First-principles data

Compound  Case  Method  Remark  Result
bare Mo(110) surface  reaction benzotriazole → C6H4N3* + H* (by C-H scission), 1.12 nm² of surface per supercell  rev-vdW-DF2//r2SCAN+rVV10  not checked against measurements  ΔE$_{rxn}$ (separated reactants → adsorbed products) -3.85 eV
La$_2$Si$_2$O$_7$ (amorphous)  reaction La-O + H2O → La-OH + H-O of one molecule with one La-O bond, local geometry of one site picked for a low-energy final state: 2.36 Å bond from the attacked La (7 O ligands) to the leaving O (bound to 3 La, angles to the bond 109° and 110°)  PBE0-D3(BJ) on r2SCAN+rVV10 geometries  the same calculation in r2SCAN+rVV10 missed its lab check on reaction energies; a learned potential made the glass; other bonds change too; the search is unsure in glasses with a metal; the molecule falls apart with no barrier; the attacked bond doesn't fully break  Δ$_r$E relative to the infinitely separated molecule and glass, negative if exoergic -1.79 eV
NH$_2$/H-terminated Si(100)-(2×1) (one of each per dimer, all NH$_2$ on the same side of the dimer row)  reaction Si-H* + aniline → Si-NHPh* + H2, 1.18 nm² of surface per supercell  ωB97M-V//r2SCAN+rVV10  not checked against measurements  ΔE$_{rxn}$ (separated reactants → adsorbed products) -0.63 eV; reaction energy to the fully separated products, referenced to the separated reactants -0.54 eV; product desorption energy 0.09 eV
InGaZnO$_4$ (amorphous)  reaction Ga-O + HF → Ga-F + H-O of one molecule with one Ga-O bond, at one 1.92 Å bond picked as typical, with the attacked Ga bonded to 5 O, and the leaving O to 1 Ga, 2 Zn and 1 In at angles of 102°, 105° and 109° to the bond  r2SCAN+rVV10  this method missed its lab check on reaction energies; a learned potential made the glass; other bonds change too; the search is unsure in glasses with a metal; the molecule falls apart with no barrier; the attacked bond doesn't fully break; includes a lasting rearrangement of the glass  Δ$_r$E relative to the infinitely separated molecule and glass, negative if exoergic -0.82 eV